First-principles data

rock-salt NbC (Fm-3m), +3.6% shear strain between [110] and [001] / rSCAN / near-Fermi-level density of states (DOS, window half-width ≈ 0.2 eV): 0.352 states/eV per atom / Fermi-surface average of vF: 8.323 10⁵ m/s / total energy per atom referenced to zero strain: 8.128 meV per atom / τ: 6.514 GPa
CrMo4 (R-3m) / r2SCAN / near-Fermi-level density of states (DOS, window half-width ≈ 0.2 eV): 0.608 states/eV per atom
V3PtN (Pm-3m) / LDA / near-Fermi-level density of states (DOS, window half-width ≈ 0.2 eV): 0.871 states/eV per atom / G_Hill: 144.8 GPa / Young's modulus (Voigt–Reuss–Hill average): 371.7 GPa / elastic modulus C11: 514.9 GPa / elastic modulus C12: 171.4 GPa / elastic modulus C44: 129.2 GPa
SrMgIn2Al (I-4m2) / LDA / near-Fermi-level density of states (DOS, window half-width ≈ 0.2 eV): 0.282 states/eV per atom
BaCuAl3 (I4mm) / PBEsol+D3 / near-Fermi-level density of states (DOS, window half-width ≈ 0.2 eV): 0.457 states/eV per atom
ordered Sr1.5Ca0.5Cu (P4/mmm) / r2SCAN / near-Fermi-level density of states (DOS, window half-width ≈ 0.2 eV): 0.942 states/eV per atom / ħω_p (directional average): 3.877 eV / bare in-plane plasma frequency ωp,ab: 3.806 eV / unscreened plasma frequency along c: 4.016 eV / ρ × λ (directional average): 16.25 10⁻¹⁶ Ω m² / resistivity–mean free path product in the basal plane: 15.61 10⁻¹⁶ Ω m²
Sr2Au3Pb (R-3m), fixed Sr2Au3Ge cell / LDA (remark: doubtful) / near-Fermi-level density of states (DOS, window half-width ≈ 0.2 eV): 0.395 states/eV per atom
CaSb2 (P21/m) / HSE06 (remark: doubtful: this method may have relaxed the cell to another structure than the given one) / near-Fermi-level density of states (DOS, window half-width ≈ 0.2 eV): 0.074 states/eV per atom
ordered Ga0.6Al0.4As0.2Sb0.8 (R3m), under uniaxial strain of -0.8% in the [0001] direction / rev-vdW-DF2 / near-Fermi-level density of states (DOS, window half-width ≈ 0.2 eV): 0.044 states/eV per atom
HfMoSi2C4 (P3m1) / TPSS / near-Fermi-level density of states (DOS, window half-width ≈ 0.2 eV): 0.373 states/eV per atom
RuCuGaAl (F-43m), fixed RuPdGaAl cell / HSE03 / near-Fermi-level density of states (DOS, window half-width ≈ 0.2 eV): 0.369 states/eV per atom / Fermi-surface average of vF: 7.790 10⁵ m/s
TiTaSi2 (P2/m), fixed TiTaAl2 cell / HSE06 / near-Fermi-level density of states (DOS, window half-width ≈ 0.2 eV): 0.648 states/eV per atom / Fermi-surface average of vF: 4.978 10⁵ m/s
ordered Zr0.5Ti0.5C (Pmmn) / HSE06 / near-Fermi-level density of states (DOS, window half-width ≈ 0.2 eV): 0.092 states/eV per atom / G_Hill: 186.3 GPa / Young's modulus (Voigt–Reuss–Hill average): 448.2 GPa / Poisson's ratio (Voigt–Reuss–Hill average): 0.203 / longitudinal wave velocity of the polycrystalline aggregate: 9.206 km s⁻¹ / polycrystalline transverse sound velocity: 5.622 km s⁻¹
W2HfSi2C5 (P3m1), fixed W2TiSi2C5 cell / optB88-vdW / near-Fermi-level density of states (DOS, window half-width ≈ 0.2 eV): 0.525 states/eV per atom
WSnS2Se2 (P-3m1) / HSE06 / near-Fermi-level density of states (DOS, window half-width ≈ 0.2 eV): 0.170 states/eV per atom
HfRhNiCu (Pmmm), biaxial ε∥ = +0.8%, (001) plane / r2SCAN+rVV10 / near-Fermi-level density of states (DOS, window half-width ≈ 0.2 eV): 0.258 states/eV per atom / Fermi-surface average of vF: 3.189 10⁵ m/s / total energy per atom referenced to zero strain: 1.712 meV per atom / mean in-plane stress σ∥ (positive = tensile): 2.451 GPa